First-principles data

When CdZn3O4 (P-4m2) (uniaxial [001] strain of +1%, laterally clamped) is calculated with r2SCAN, the strain energy Es is 0.656 meV atom⁻¹ and the tension-positive uniaxial stress is 1.637 GPa. We ran PET-OMAD-S (machine-learned potential) on 8H-SiC (P63mc) (+3% uniaxial strain along [1-100], other dimensions held) and found that its strain energy Es is 13.11 meV atom⁻¹ and its tension-positive uniaxial stress is 13.26 GPa. We ran WC on chalcopyrite MgSiP2 (I-42d) (-1.5% [001] uniaxial strain) and found that its strain energy Es is 0.399 meV atom⁻¹ and its tension-positive uniaxial stress is -0.398 GPa. We ran r2SCAN on Pb4SSe2Te (P4/mmm) ((001)-plane biaxial strain: +0.5%) and found that its strain energy Es is 0.624 meV atom⁻¹ and its avg. in-plane stress (+ = tension) is 0.652 GPa.